DFT results

compound, symmetry, system, functional, remark, result
Hf6FeGa2, P-62m, "(10-10) surface, ending in Hf over Ga", r2SCAN, -, surface energy 1.86 J m⁻²
Rb3Mn2Cl7, I4/mmm, "neutral Cl vacancy, site 8g at 0 0.5 0.09, Cl-rich", r2SCAN+U+rVV10, -, change in net magnetic moment 1 Bohr magnetons
monoclinic lanthanum vanadate, -, "Zr substitutional on La, at the chemical potential limit most favorable to the defect", r2SCAN with HSE06 band edges, further charges may be stable, midgap formation energy 0.63 eV
orthoenstatite-type magnesium metagermanate, -, H interstitial defect, r2SCAN with HSE06 band edges, -, trap level E_t − E_v (-1/+1) 4.22 eV; trap depth E_c − E_t (-1/+1) 0.77 eV
Cd2Sn2AsP3, C2, "Li on Cd's site, in the growth that favours it most", r2SCAN+rVV10 with HSE06 band edges, -, charge-state 0 formation energy (E_F at the VB maximum) 1.05 eV; charge-state -1 formation energy (E_F at the VB maximum) 1.07 eV
KLiPbO2, C2/m, -, r2SCAN+rVV10, -, energy above the convex hull 27 meV/atom; E_coh per atom 3.86 eV/atom; crystal density 5.47 g/cm3; ΔH_f (incl. SOC) -1.553 eV/atom
wilhelmkleinite (As2Fe2H2O10Zn), -, "(011) slab, terminated by 0.5 H (out of OH) over half a plane of O, half a plane of Zn, half a plane of O, OH0.5 (out of OH), FeO, H, O, O, As, O, O, O, Fe and O", r2SCAN+U, -, m_loc of the uppermost Fe sites 3.80 Bohr magnetons
PbZrO3 (lead zirconate), R-3, -, HSE06, -, calculated band gap of the monolayer 4.85 eV
chalcopyrite Ga0.5Al0.5N, -, "N on the Ga site, at the chemical potential limit most favorable to the defect", r2SCAN with HSE06 band edges, further charges may be stable, midgap formation energy 9.30 eV
olivine-type Mg2S4Si, -, "N substitutional on S, 4c (0.07, 0.25, 0.74)", r2SCAN with HSE06 band edges, further charges may be stable, zero-phonon line for electron capture in charge state 0 3.08 eV; relaxation energy for electron capture in charge state 0 0.85 eV; average phonon energy for electron capture in charge state 0 46 meV; lower bound on the Huang–Rhys factor S for electron capture in charge state 0 18.6; classical ΔE_b for nonradiative electron capture at charge 0 1.46 eV; luminescence band maximum for radiative capture of an electron by the defect with charge 0 2.23 eV
V3S4, C2/m, "(100) surface, ending in half a plane of V over S", r2SCAN, -, m_loc of the uppermost V sites 2.03 Bohr magnetons
CaGeO3 (calcium metagermanate), P-1, O interstitial, HSE06, -, trap level E_t − E_v (0/+1) 1.28 eV; trap depth E_c − E_t (0/+1) 3.95 eV; trap level E_t − E_v (-2/0) 2.92 eV; trap depth E_c − E_t (-2/0) 2.30 eV